Calculated properties

Q: What does GGA-PBEsol give for BiInPd$_4$Mn$_2$ in #166?
A: The C$_{13}$ is 100.6 GPa, the C$_{33}$ is 182.7 GPa, the C$_{44}$ is 22.40 GPa, the highest spin magnetic moment among all atomic sites is 4.022 μ_B, the Poisson's ratio ν$_H$ in the Hill approximation is 0.427 and the polycrystalline longitudinal elastic wave velocity v$_l$ is 3.864 km/s.

Q: What does HSE give for InNiPd$_2$ in #123 (using the Pd$_2$AuIn cell parameters)?
A: The C$_{13}$ is 71.42 GPa, the C$_{33}$ is 139.6 GPa, the C$_{44}$ is 48.21 GPa, the highest spin magnetic moment among all atomic sites is 1.228 μ_B, the Poisson's ratio ν$_H$ in the Hill approximation is 0.313 and the polycrystalline longitudinal elastic wave velocity v$_l$ is 3.877 km/s.

Task: estimate the r²SCAN result for FrRb2Ag3Sb2 in R-3m.
Answer: C$_{13}$ 14.11 GPa, C$_{33}$ 32.90 GPa, C$_{44}$ 12.95 GPa, Poisson's ratio ν$_H$ in the Hill approximation 0.286, polycrystalline longitudinal elastic wave velocity v$_l$ 2.389 km/s and speed of sound (shear waves, polycrystal) 1.308 km/s

Q: What does vdW-DF-C09 give for NaAlSiTe4 in I-4?
A: The C$_{13}$ is 12.05 GPa, the C$_{33}$ is 16.91 GPa, the C$_{44}$ is 13.25 GPa, the Poisson's ratio ν$_H$ in the Hill approximation is 0.256, the polycrystalline longitudinal elastic wave velocity v$_l$ is 2.616 km/s and the speed of sound (shear waves, polycrystal) is 1.497 km/s.

Task: estimate the GGA-PBEsol result for Pd$_6$MnNb in #123 (under an applied pressure of 10 GPa).
Answer: C$_{13}$ 202.2 GPa, C$_{33}$ 340.7 GPa, C$_{44}$ 142.3 GPa, highest spin magnetic moment among all atomic sites 3.978 μ_B, Poisson's ratio ν$_H$ in the Hill approximation 0.314 and polycrystalline longitudinal elastic wave velocity v$_l$ 5.814 km/s

Task: estimate the PBEsol+D3(BJ) result for TeAsI in P3m1.
Answer: C$_{13}$ 22.58 GPa, C$_{33}$ 54.87 GPa, C$_{44}$ 25.38 GPa and Poisson's ratio ν$_H$ in the Hill approximation 0.242

Task: estimate the vdW-DF3-opt2 result for xenon in #194.
Answer: C$_{13}$ 1.80 GPa, C$_{33}$ 9.19 GPa, C$_{44}$ 2.17 GPa and Poisson's ratio ν$_H$ in the Hill approximation 0.253

Q: What does GGA-PBEsol give for EuCo₄P₃ in P4/mmm, No. 123 (in the unit cell of EuCu₄P₃)?
A: The C$_{13}$ is 40.28 GPa, the C$_{33}$ is 81.78 GPa, the C$_{44}$ is 66.39 GPa, the highest spin magnetic moment among all atomic sites is 6.641 μ_B, the Poisson's ratio ν$_H$ in the Hill approximation is 0.193 and the polycrystalline longitudinal elastic wave velocity v$_l$ is 4.506 km/s.